First-principles data

Crystal & Symmetry & System & Theory & Remark & Result \\
\hline
AgHg4Cd6InTe6Se6 & P1 & no spin & r²SCAN+rVV10 & - & bulk modulus K 46 GPa \\
ordered WTe0.5Se1.5 & P63/mmc & - & r²SCAN+rVV10 & - & energy cost of the most favourable interchange of two atoms of different species 7.77 eV \\
BaZnSi & P-6m2 & - & GGA-PBEsol & - & bulk modulus K 49 GPa \\
Sr4Sc2O6Te & I4/mmm & - & r²SCAN+rVV10 & - & heat of formation -3.25 eV atom⁻¹ \\
Ge4Se7F2 & C2 & - & HSE06+D3 & - & net magnetization 0.00 μB/atom \\
Sc5Co4Ni4Si2 & I41/a & - & r²SCAN & - & maximum local magnetic moment 1.27 μ_B; volume magnetization μ0M 0.21 T; Fermi-level spin polarization magnitude 12 %; lowest energy among non-FM spin configurations, referenced to FM 6 meV per magnetic atom \\
ScGe & P63/mmc & - & GGA-PBEsol & - & net magnetization 0.00 μB/atom \\
Rb5Na2Ag8V5O20 & I-4 & (1 2 0) face, against: CdTe & r²SCAN+rVV10 & - & ionisation potential from a semi-local functional 5.38 eV; χ (semilocal DFT) 3.48 eV \\
Ag8Hg3HfSn3TcTe8Se8 & C2 & (2 0 1) face & r²SCAN+rVV10 & perhaps lowered by a distortion & surface energy γ 0.43 J/m² \\
Zr2CN & I41/amd & - & RPBE & - & RPBE adsorption energy of H 0.10 eV \\
NdTaO4 & P21/c & - & r²SCAN & - & elastic shear modulus 50 GPa; Young modulus 136 GPa \\
LiNbO3-type FeScO3 & R3c & - & GGA-PBEsol & - & heat of formation -2.42 eV atom⁻¹ \\